Simulation summary

F on O's site next to La on Zr's site in HfZrO4 (space group Pc) (polar orthorhombic phase, Hf and Zr in alternate (001) planes, charge +1, spin 1/2, on the O site with 2 Hf and 1 Zr at a mean 2.11 Å, about C1 symmetry, nucleus: O with 1 O at 2.07 Å, 2 Hf at 2.20 to 2.33 Å and 2 Zr at 2.21 to 2.26 Å, 2.07 Å from the atom with the most spin) was studied in hybrid DFT (HSE06) (remark: a lower, rearranged state exists), where its N_p↑ − N_p↓ in the atom's PAW sphere equals 0.346 electrons.

Within hybrid DFT (HSE06), Ga_Al–La_Al in alpha-aluminum oxide (space group No. 167) (charge +1, spin 1/2, about C1 symmetry, nucleus: O with 2 Al at 1.89 to 1.94 Å, 1 Ga at 1.94 Å, 1 O at 2.13 Å and 1 La at 2.22 Å, 2.13 Å from the atom with the most spin) is found to have a N_p↑ − N_p↓ in the atom's PAW sphere of 0.275 electrons.

F_O–Zr_Si in alpha-quartz silicon dioxide (space group No. 154) (charge 0, spin 1/2, about C1 symmetry, nucleus: O with 2 Si at 1.62 Å, 3.32 Å from the atom with the most spin) was studied in hybrid DFT (HSE06) (remark: this charge is never the stable one), where its N_p↑ − N_p↓ in the atom's PAW sphere equals 0.004 electrons.

Si_Ga–Zn_Ga in monoclinic gallium(III) oxide (charge +1, spin 1/2, on the Ga site with 4 O at a mean 1.84 Å and the Ga site with 4 O at a mean 1.84 Å, about C1 symmetry, nucleus: O with 2 Ga at 1.91 to 2.03 Å and 1 Zn at 2.02 Å, with the most spin) was studied in hybrid DFT (HSE06), where its N_p↑ − N_p↓ in the atom's PAW sphere equals 0.602 electrons.

Al_Zr–N_O in m-zirconium dioxide (charge -1, spin 1/2, on the O site with 3 Zr at a mean 2.09 Å, about C1 symmetry, nucleus: O with 3 Zr at 2.04 to 2.17 Å, 2.98 Å from the atom with the most spin) was studied in hybrid DFT (HSE06) (remark: this charge is never the stable one), where its N_p↑ − N_p↓ in the atom's PAW sphere equals 0.017 electrons.

B on Si's site next to N on O's site in Si2N2O (space group Cmc21) (charge -1, spin 1/2, about C1 symmetry, nucleus: N with 1 B at 1.60 Å and 2 Si at 1.71 Å, 2.52 Å from the atom with the most spin) was studied in hybrid DFT (HSE06), where its N_p↑ − N_p↓ in the atom's PAW sphere equals 0.026 electrons.

Within hybrid DFT (HSE06), Ga on Al's site next to S on N's site in wurtzite AlN (space group P63mc) (charge 0, spin 1/2, about Cs symmetry, nucleus: N with 3 Al at 1.86 to 1.88 Å and 1 Ga at 1.97 Å, 1.97 Å from the atom with the most spin) is found to have a N_p↑ − N_p↓ in the atom's PAW sphere of 0.035 electrons.

Tc on Ge's site in rutile GeO2 (space group P42/mnm) (charge +2, spin 1/2, about D2h symmetry, nucleus: O with 3 Ge at 1.89 to 1.90 Å, 3.44 Å from the atom with the most spin, mean of 4 alike) was studied in hybrid DFT (HSE06), where its N_p↑ − N_p↓ in the atom's PAW sphere equals 0.007 electrons.